At the DFT-r2SCAN level, Be4S3O in Amm2, #38 (remark: doubtful: the cell and its end members may not have kept one structure) shows an energy of mixing from BeO and BeS in the P42/mnm structure of 200.5 meV/atom.